Computed values

compound; symmetry; theory; electric field gradient (EFG) Vzz at cobalt nuclei [×10²¹ V/m²]; cobalt electric field gradient (EFG) asymmetry parameter; abs(CQ) for Co [MHz]; highest Co NQR frequency [MHz]
Na₄CoBr₆; Cc, monoclinic; r²SCAN+U+rVV10; -0.94; 0.34; 9.52; 2.02